Computed values

Crystal; Space group; System; Theory; Remark; Result
hydroxylated rutile SnO2(110) with 4.7 terminal and 4.7 bridging OH per nm²; -; "Ga atom (in C2H6GaO; bonded to O and C, and to 2 O of the surface) of the adsorbed product of the step O-GaEt2* + H2O → O-GaEt(OH)* + C2H6 (earlier: GaEt3 binds at O-H and loses Et as C2H6), coverage = 0.78/nm2"; HSE06 ΔSCF on r2SCAN+rVV10 geometries; "its lab check passed, but had no case like this; its calibration, in a metal, may not carry over; the product may have lower forms"; Ga 2p3/2 BE (vs. E_vac of the adsorbate-free surface, one-point calibration to experiment) 1122.80 eV
lone Ag ad-atom on Pt(100); -; -; PBEsol; the same calculation in r2SCAN+rVV10 missed its lab check on metal adatoms; E_ad, free-atom reference (negative for exothermic adsorption) -3.411 eV
a-In-Zn-O (cation ratio In:Zn = 1:5); -; "Zn atom (bonded to 4 O; 3.66 Å from the defect) (the lower in coupling of 2 such) at an O vacancy holding one H (charge -1; as H on metal; the missing O was bonded to 1 In and 3 Zn; nearest metals Zn at 1.9 Å, Zn at 2.0 Å, Zn at 2.1 Å, In at 2.6 Å and Zn at 3.1 Å)"; r2SCAN; "such values missed their lab check; a learned potential made the glass; metals trap two of the electrons, and in HSE06 such forms are almost never as stable as charge +1"; "⁶⁷Zn quadrupolar coupling constant C_Q -33.7 MHz; EFG asymmetry parameter η 0.15"
first intermediate in the aqueous cleavage of the Si-Si bond of SiH(OSiH3)(SiH3)-SiH3 (a cluster model of silicon's native oxide) by F⁻ with NH4⁺; -; "3 further explicit waters, etchant at 1 mol/L, its parts already together, associative path; at this point: adduct"; ωB97M-V/SMD//B3LYP-D4; -; "Wiberg bond index of the Si–Si bond to the leaving group 0.95; IAO atomic charge at the Si centre 0.74 e; q_IAO(leaving Si) 0.34 e; new-bond Si–F Wiberg index 0.35"
C54-type TiSi2(001), clean and reconstructed, after F adsorption at 30.6 nm⁻²; -; cell area 1.57 nm²; r2SCAN+rVV10; a rebuilt layer, which a real surface needn't reach; "mean QTAIM (Bader) atomic charge in the starting surface, surface Ti subsequently bonded to 1 added F 1.25 e; average Bader charge on surface Ti atoms with 1 added F, after surface modification 1.35 e; average length of intact back bonds to Si and Ti before modification, for surface Ti that bonds to 1 added F 2.701 Å; mean interatomic distance along the retained back-bonds between surface Ti bound to 1 newly introduced F and its Si and Ti neighbours, following modification 2.746 Å"
monoclinic gallium oxide; -; N_O-V_O, O sites with 3 Ga ligands, mean bond length 1.91 Å, and 4 Ga ligands, mean bond length 2.01 Å, net spin moment 1 μB when the charge is 0 and 0 μB when it is -1, metastable geometry at charge -1; HSE06; "one charge is never the lowest (negative U); such energies were too low in their lab check"; vertical photoionisation energy for electron release from charge state -1 2.15 eV
Si_2O≡Si• dangling bond with added NH2, near the Al2O3/Si(001) interface; -; 0.6 Å deep in Si, interface 2, bottom Si(001)/Al2O3 interface; HSE06; "one site in one model; the site was built around H, so may be tight; a lower structure may be missing; the passivant also bonds to other atoms; not checked against measurements"; "ΔE_pass vs. N2 and H2 molecules, Fermi level at the Si midgap (exothermic < 0) -2.82 eV; NH3 passivation energy E_pass with 1/2 H2 evolved (E_F = E_v + E_g/2 of Si, exothermic if negative) -1.70 eV"
GaN(0001), with NH2 on three in four of the top Ga atoms and NH3 on the rest, after adsorbing 7.6 HCl per nm²; -; 1.05 nm² cell; r2SCAN+rVV10; "a rebuilt layer, which a real surface needn't reach; the polar slab has an unscreened field"; "mean QTAIM (Bader) atomic charge in the starting surface, surface N subsequently bonded to 1 added H -1.66 e; average Bader charge on surface N atoms with 1 added H, after surface modification -1.50 e; avg. N-Ga back bond length, surface before modification, intact bonds, surface N with 1 added H 1.943 Å; mean interatomic distance along intact N–Ga back bonds in the modified surface, for surface N binding 1 added H 1.948 Å"
PFO(a) → PF(a) + O(a) on the Co(0001) facet; -; -; optB88-vdW//rev-vdW-DF2; the same calculation in rev-vdW-DF2 missed its lab check; transition-state energy relative to the adsorbed reactant 0.76 eV
polar orthorhombic Hf0.5Zr0.5O2 (space group 29) with cation-site La at 12.5% and compensating O vacancies on 3.12% of the O sublattice; -; +2% biaxial strain relative to the polar phase's (001) plane, lowest-energy orientation for this phase, one Hf14Zr14La4O62 SQS cell; r2SCAN+rVV10; "not checked against measurements; the polar phase is strongly distorted; the best-oriented polar phase is strongly distorted"; energy above the polar Pca2_1 film -12.1 meV per formula unit
B-niobium pentoxide; #15; Br_O, 4e Wyckoff site, 2 Nb neighbours, mean distance 1.93 Å; HSE06; "an unsure finite-size correction; the host's gap is unsure; this method missed its lab check"; "(+/7+) transition level above the valence band 1.28 eV; (+/7+) transition level below the conduction band 2.80 eV"
SiO2(101) (α-cristobalite, 4.9 single silanols/nm²); -; band of the symmetric C-H stretch of CH3 bonded to Si (3 modes per cell) at the reacting site before the step O-SiMe3* + ZrCp(NMe2)3 → O-Zr(C5H5)(NMe2)2* + SiMe3(NMe2) (earlier: SiMe3(NMe2) binds at O-H and loses NMe2 as HNMe2), simulation cell of 1.6 nm²; PBEsol; not checked against measurements; infrared intensity per cell for polarization perpendicular to the surface 1.6 km/mol
amorphous In-Ga oxide (In:Ga = 1:1); -; "O atom (bonded to 2 In and 2 Ga; 2.23 Å from the defect) at an O vacancy (charge +2; the missing O was bonded to 1 In and 2 Ga; nearest metals In at 2.2 Å, Ga at 2.4 Å, Ga at 2.8 Å, In at 2.9 Å and In at 3.4 Å)"; LAK on r2SCAN geometries; "such values missed their lab check; a learned potential made the glass; includes a lasting rearrangement of the glass"; C_Q (e²qQ/h) of ¹⁷O -2.50 MHz
hexagonal zirconium diboride; #191; migration of the Rh interstitial; PBEsol on r2SCAN geometries; "not checked against measurements; may not be converged with the cell's size"; dissolution energy of Rh at the rate-limiting saddle point (reference: bulk rhodium) 10.41 eV
wurtzite ZnO co-doped with Na (25% of cation sites) and Al (25% of cation sites); -; cell and ions relaxed to zero stress, single Zn24Na12Al12O48 SQS cell; HSE06; not checked against measurements; √(C_33^D/ρ) 6.37 km s⁻¹
aqueous cleavage of the Si-O bond of Si(NH2)3-OSiH3 (a cluster model of silicon oxynitride) by HO2⁻ (keeping its O-O bond); -; 3 added explicit waters, c(etchant) = 1 mol/L, along the associative path; LC-ωPBE-D3(BJ)/SMD//B3LYP-D4; this method missed its lab check; "Gibbs free energy change for forming the third intermediate (adduct) from the isolated reactants at 25 °C 16.0 kJ/mol; Gibbs free energy of the fourth transition state (Si-O bond cleavage) relative to the separated reactants at 25 °C 57.4 kJ/mol; Gibbs free energy of the product complex relative to the separated reactants at 25 °C 5.6 kJ/mol"
breaking of the Si-B bond in SiF3-BH3⁻ by HF2⁻ in aqueous solution, with the anion as a cluster model of boron-doped silicon; -; 3 added explicit waters, c(etchant) = 1 mol/L, along the associative path; PBE0-D3(BJ)/SMD//B3LYP-D4; "this method missed its lab check; continuum solvation is poor at so high a charge"; "ΔG‡ at 25 °C (maximum rise in G from the reactants or any prior minimum) 108.9 kJ/mol; log₁₀(k_TST/s⁻¹) per bond (25 °C, [etchant] = 1 M) -6.3"
zinc-blende Si0.5Ge0.5; -; Hg_Si, ordered alloy, charge state -1, S = 1/2, approximately Cs symmetry; DD-PBE0 on HSE06 geometries; sensitive to the k-mesh; "summed spin population Σρ(Ge) 0.58 electrons; summed spin population Σρ(Hg) 0.11 electrons; summed spin population Σρ(Si) 0.31 electrons"
bare Ni(111) surface; -; ordered monolayer of the phosphonic acid C12H24F3O3P (R-PO(OH)2 → RPO3H* + ½ H2, R = 12,12,12-trifluorododecyl), coverage 3.85 molecules nm⁻², 1 per surface cell; rev-vdW-DF2; "not checked against measurements; uncertain by about 0.2 μB"; ΔM_spin of the FM slab upon adsorption 0.2 μB per molecule
amorphous In-Ga-Zn-O (In:Ga:Zn = 2:1:2); -; "H atom (neighbours Zn at 1.64 Å (which has 3 O), Ga at 1.66 Å (4 O), In at 2.23 Å (4 O); nearest O at 2.33 and 2.48 Å) at an O vacancy with one H 3.6 Å away (charge 0; as H on metal; the missing O was bonded to 1 In, 1 Ga and 1 Zn; the metals nearest to the vacant site are In at 1.9 Å, In at 2.0 Å, In at 2.1 Å, In at 3.3 Å and In at 3.8 Å)"; r2SCAN; "not checked against measurements; a learned potential made the glass; this form is never the stable one in HSE06"; "isotropic ¹H HFCC 19.7 MHz; smallest-magnitude principal value of the ¹H hyperfine tensor 17.9 MHz; ¹H hyperfine coupling tensor principal component (intermediate in magnitude) 18.9 MHz; ¹H A-tensor principal value (largest by absolute value) 22.3 MHz"
unterminated amorphous Al2O3; -; one impact of a neutral 35 eV Ar atom, 0° incidence, aimed 0.1 Å from the midpoint of the widest opening between the uppermost atoms, line of flight 0.60 Å from an O atom lying 1.6 Å beneath the top and 1.78 Å from an Al atom lying 1.7 Å beneath the top, T_slab = 0 K; r2SCAN molecular dynamics; "one trajectory, not a mean; a learned potential made the glass"; "kinetic energy of the retained atoms at the end of the 299 fs run 7.63 eV; final potential energy gain after 299 fs 12.97 eV; E_diss (damping into the surrounding solid, end of the 299 fs run) 11.89 eV"
monoclinic hafnium oxide; -; N_O-Cu_i, charge -1, spin 1/2, on the O site with 4 Hf at a mean 2.20 Å, about C1 symmetry, nucleus: Hf with 7 O at 2.07 to 2.29 Å and 1 Cu at 2.68 Å, 2.68 Å from the atom with the most spin; PBEsol on HSE06 geometries; this charge is never the stable one; Voronoi spin population of the atom 0.142 electrons
amorphous In-Zn oxide (In:Zn = 1:3); -; "In atom (neighbours O at 2.05, 2.07, 2.17, 2.28, 2.35 and 2.47 Å; nearest metal Zn at 3.18 Å), defect-free, quenched sample 5"; LAK ΔSCF on r2SCAN geometries; "not checked against measurements; a learned potential made the glass"; In 3d core-level binding energy shift relative to the In average in the defect-free film 0.00 eV
m-ZrO2(-111) surface without adsorbates; -; "band of the antisymmetric C-H stretch of CH3 bonded to N (the higher in wavenumber of 2 such; one mode per cell) at the reacting site after the step SiMe3(NMe2) → SiMe3* + NMe2*, simulation cell of 1.3 nm²"; PBEsol; "not checked against measurements; the product may have lower forms"; infrared intensity per cell for polarization perpendicular to the surface 1.2 km/mol